Simulation summary

Formula & Symmetry & Method & Remark & Result \\
\hline
Mg1 Se1 & P4$_2$/mnm & DFT-PBEsol & without LO-TO splitting & highest-frequency Γ mode without LO–TO splitting 310 cm-1 \\
Ca1 S2 Sc1 & R$\bar{3}$m & DFT-PBEsol & - & Debye temperature from elastic constants 513.8 K \\
O3 Pb1 Zn1 & R32 & DFT-r2SCAN & - & theoretical density 8.631 g/cm^3; average nearest-neighbor distance ⟨d$_{NN}$⟩ 2.089 angstrom; lattice parameter a 5.415 angstrom; length of lattice vector c 14.57 angstrom; average distance from the Pb site to its 6 nearest neighbors 2.196 angstrom \\
Nb4W3Mo2 & P-3m1 & DFT (LDA) & - & N(E) within ~0.2 eV of E$_F$ 0.514 states/eV per atom \\